Computed values

1. AlSiO3 (space group P-31m, no. 162): r2SCAN+rVV10 heat of formation -2.98 eV atom⁻¹
2. In2Ni2Th (space group C2/m, no. 12): DFT (r2SCAN) heat of formation -0.43 eV atom⁻¹
3. Ba2GaPS5 (space group Pnma), no spin: r2SCAN+rVV10 heat of formation -1.47 eV atom⁻¹
4. HgCdTeS (space group R3m): r2SCAN+rVV10 heat of formation -0.39 eV atom⁻¹
5. K2MgGeSe4 (space group I-42m): r2SCAN+rVV10 heat of formation -1.14 eV atom⁻¹
6. CuCrO4 (space group P-1): r2SCAN+U heat of formation -1.36 eV atom⁻¹
7. Ba3MgTaNbO9 (space group P3m1): DFT (r2SCAN) heat of formation -3.26 eV atom⁻¹
8. Mn3Li2Si2O8 (space group P1, no. 1): r2SCAN+U heat of formation -2.53 eV atom⁻¹
9. CaSr3Si4O12 (space group C2, no. 5): DFT (r2SCAN) heat of formation -3.21 eV atom⁻¹
10. Zn5Rh6Cr (space group Cmmm, no. 65): DFT (r2SCAN) heat of formation -0.41 eV atom⁻¹
11. HgRbSb (space group P6_3/mmc, no. 194): MS2 heat of formation -0.38 eV atom⁻¹
12. InKSe2 (space group I-42d, no. 122): r2SCAN+rVV10 heat of formation -1.06 eV atom⁻¹